DFT results

| formula | system | method | remark | thermochemical threshold energy at 0 K [eV] |
|---|---|---|---|---|
| gas-phase dissociative ionization e⁻ + LaCp3 → LaCp2 + Cp⁺ + 2 e⁻ | - | B2GP-PLYP-D3(BJ)//ωB97X-D3(BJ) | not checked against measurements | 12.61 |
| gas-phase ion-pair formation e⁻ + Si(OH)(OMe)2 → Si(OMe)2⁺ + OH⁻ + e⁻ | - | B2GP-PLYP-D3(BJ)//ωB97X-D3(BJ) | not checked against measurements | 10.06 |
| gas-phase dissociative ionization e⁻ + SiF4(thf) → SiF3(thf) + F⁺ + 2 e⁻ | thf: tetrahydrofuran | PBE0-D3(BJ)//ωB97X-D3(BJ) | not checked against measurements | 24.01 |
| gas-phase dissociative ionization e⁻ + ZrCl4(NCMe) → ZrCl3(NCMe)⁺ + Cl + 2 e⁻ | NCMe: acetonitrile | r²SCAN-D4//ωB97X-D3(BJ) | not checked against measurements | 10.52 |
| gas-phase dissociative ionization e⁻ + guan → (CH3)2NCNCH(CH3)2 + NiPr⁺ (rearranged) + 2 e⁻ | parent molecule: the neutral radical of the N,N'-diisopropyl-2-dimethylamidoguanidinato ligand | ωB97M-V//ωB97X-D3(BJ) | not checked against measurements | 9.71 |
| dissociative attachment of an electron to an isolated Mg(SH) molecule yielding SH⁻ and atomic Mg | - | r²SCAN-D4//ωB97X-D3(BJ) | not checked against measurements | 0.03 |
| gas-phase dissociative ionization e⁻ + WOCl4(OMe2) → WOCl4⁺ + Me2O + 2 e⁻ | - | PBE0-D3(BJ)//ωB97X-D3(BJ) | not checked against measurements | 10.89 |
| gas-phase dissociative ionization e⁻ + Ti(OtBu) → Ti⁺ + OtBu + 2 e⁻ | - | r²SCAN-D4//ωB97X-D3(BJ) | not checked against measurements; a ground state's spin is unsure | 10.50 |
| electron-induced heterolytic cleavage AlCl(NH3) → Al(NH3)⁺ + Cl⁻ in the gas phase | - | B2GP-PLYP-D3(BJ)//ωB97X-D3(BJ) | not checked against measurements | 6.47 |
| gas-phase ion-pair formation e⁻ + C2HF3 → CHF=CF⁺ + F⁻ + e⁻ | parent molecule: trifluoroethylene | r²SCAN-D4//ωB97X-D3(BJ) | not checked against measurements; a ground state's spin is unsure | 11.94 |
| the gas-phase dissociative electron attachment e⁻ + MoO(Me-amd)2 → Mo(Me-amd)2 + O⁻ | Me-amd: N,N'-dimethylacetamidinato | r²SCAN-D4//ωB97X-D3(BJ) | not checked against measurements | 5.59 |
| gas-phase dissociative electron attachment e⁻ + HfCp2(OMe) → HfCp2 + OCH3⁻ | - | B2GP-PLYP-D3(BJ)//ωB97X-D3(BJ) | not checked against measurements; a ground state's spin is unsure | 3.65 |
| gas-phase dissociative ionization e⁻ + NMe2Pr → (CH3)2NCH2CH2⁺ (rearranged) + CH3 + 2 e⁻ | parent molecule: N,N-dimethylpropylamine | CCSD(T)//ωB97X-D3(BJ) | - | 8.45 |
| gas-phase DEA pathway from ScCl2(SH) to the fragment anion SH⁻ and its neutral counterpart ScCl2 | - | PBE0-D3(BJ)//ωB97X-D3(BJ) | not checked against measurements | 1.81 |
| gas-phase NH2⁺ formation via e⁻ + SnF3(NH2) → SnF3 + NH2⁺ + 2e⁻ | - | PBE0-D3(BJ)//ωB97X-D3(BJ) | not checked against measurements | 14.08 |
| gas-phase dissociative ionization e⁻ + AlMe3(NHMe2) → AlMe3⁺ + HNMe2 + 2 e⁻ | - | CCSD(T)//ωB97X-D3(BJ) | not checked against measurements | 10.21 |